## PdCu3Be4 (I4/mmm, tetragonal), (101) surface plane
r²SCAN results
work function: 4.7 eV

## AlTi6N4 (P63/mmc)
r²SCAN results
remark: the magnetic order is undecided
maximum magnetic moment on an individual atom: 0.13 Bohr magnetons
spontaneous magnetization: 0.05 T
absolute value of the spin polarization at E_F: 8 %
ferromagnetic stabilization energy relative to the lowest competing magnetic order: 1 meV per magnetic atom

## Be7SiN6 (P-4m2), (101) surface
r²SCAN results
remark: may be polar
specific surface energy: 2.1 J/m^2

## BeAl2S4 (Fd-3m, cubic), (311) surface plane
r²SCAN results
specific surface energy: 0.7 J/m^2